Within r2SCAN+rVV10, a shorted metal-ferroelectric-metal structure of Pca2_1 Hf0.5Zr0.5O2(111) with Ru(0001) as top and bottom electrodes (6 cation planes thick, ordered alloy, hcp Ru strained to fit the film, abrupt single-domain model, polarization counted from cubic fluorite, with Hf in place of all the outermost cations at its top interface, polarized toward the top interface, at the interface that the polarization points away from) (remark: not checked against measurements) is found to have a 2D density of O(film)···Ru(electrode) close contacts of 11.0 per nm², a minimum d(O–Ru) across the interface (film O, electrode Ru) of 1.98 Å, a mean separation of film O and electrode Ru atoms in contact across the interface of 2.18 Å, a 2D density of Zr(film)···Ru(electrode) close contacts of 17.7 per nm², a minimum d(Zr–Ru) across the interface (film Zr, electrode Ru) of 2.95 Å and a mean separation of film Zr and electrode Ru atoms in contact across the interface of 3.44 Å.